{"compound": "SrRuFeB2", "space_group": "I-4m2", "method": "GGA-PBEsol", "density of states within about 0.2 eV of the Fermi level [states/eV per atom]": 0.601, "spin polarisation near the Fermi level [%]": -18.27, "largest spin moment on one atom [μB]": 1.147}
{"compound": "RuCo5", "space_group": "P-62m", "method": "GGA-PBEsol", "density [g/cm³]": 10.19, "mean distance to the nearest neighbour [Å]": 2.460, "lattice constant a [Å]": 4.311, "lattice constant c [Å]": 4.005, "mean distance from the Ru site to its 12 nearest neighbours [Å]": 2.487}
{"compound": "MgHgZn2Te3Se", "space_group": "Cm", "method": "GGA-PBEsol", "longitudinal speed of sound in a polycrystal [km/s]": 3.469, "transverse speed of sound in a polycrystal [km/s]": 1.746, "elastic Debye temperature [K]": 189.3}
{"compound": "LuPO4", "space_group": "P4/nbm", "method": "GGA-PBEsol", "density [g/cm³]": 7.231, "mean distance to the nearest neighbour [Å]": 1.690, "lattice constant a [Å]": 5.329, "lattice constant c [Å]": 4.365, "mean distance from the P site to its 4 nearest neighbours [Å]": 1.562, "experiment": "LuPO4 (I41/amd): density = 6.53 g/cm³"}
{"compound": "LuCuO2", "space_group": "P63/mmc", "method": "GGA-PBEsol", "calculated band gap [eV]": 2.4}
{"compound": "Ta10NbV", "space_group": "C2/m", "method": "r²SCAN", "lowest optical phonon at the zone centre (negative if imaginary) [cm⁻¹]": 78.89}
{"compound": "MgHfAuZn", "space_group": "F-43m", "method": "r²SCAN", "volume [Å³ per atom]": 18}
{"compound": "CaPd5Si", "space_group": "P4/mmm", "method": "GGA-PBEsol", "volume [Å³ per atom]": 16}
{"compound": "Mg2OS", "space_group": "Pmmn", "system": "at 6 GPa", "method": "ωB97X", "calculated smallest direct gap [eV]": 9.415}
{"compound": "Ag3TaSe4", "space_group": "P-43m", "method": "PET-MAD-S 1.6+D3(BJ) (machine-learned potential)", "longitudinal speed of sound in a polycrystal [km/s]": 2.406, "transverse speed of sound in a polycrystal [km/s]": 1.251, "elastic Debye temperature [K]": 135.2}
{"compound": "L21 NbFe2Al", "method": "HSE", "calculated band gap [eV]": 1.2}
{"compound": "BeAg2GeS4", "space_group": "I-4", "method": "r²SCAN", "remark": "without LO-TO splitting", "highest zone-center phonon frequency [cm⁻¹]": 512}